First-principles data

| Formula | Symmetry | System | Functional | Remark | Specific surface energy [J/m^2] |
|---|---|---|---|---|---|
| YAsSe | Pnma | (010) surface, 7.7 Å film | DFT-HSE06 | doubtful: it includes the strain energy of another functional's geometry | 0.9 |
| RbC(0 1 0) slab | Pnma | t<sub>film</sub> = 7.0 Å | PET-OMAD-S (machine-learned potential) | - | 0.3 |